{"compound": "TiCu2", "space_group": "Cmcm", "method": "r2SCAN", "maximum local magnetic moment [μB]": 0.57, "magnetisation μ_0M [T]": 0.00, "abs((N_↑ − N_↓)/(N_↑ + N_↓)) at E_F [%]": 0.0, "E(lowest non-FM order) − E(FM) [meV per magnetic atom]": -11}
{"compound": "BLi2O4Sb", "space_group": "Cc, no. 9", "method": "r2SCAN", "theoretical band gap [eV]": 3.98}
{"compound": "Ti3ZnAl", "space_group": "Cmmm", "method": "r2SCAN", "net spin moment [μ_B/atom]": 0.00}
{"compound": "Ba2HgO6W", "space_group": "I4/m, no. 87", "method": "HSE06", "V/N [Å^3/atom]": 15.0}